## Bi2NiScO6 (Pc)
DFT-r2SCAN results
⟨μ_spin(Ni)⟩ including induced moments: 2 μB

## MoMnGa (I4mm, tetragonal)
DFT-r2SCAN results
⟨μ_spin(Mn)⟩ including induced moments: 1.97 μB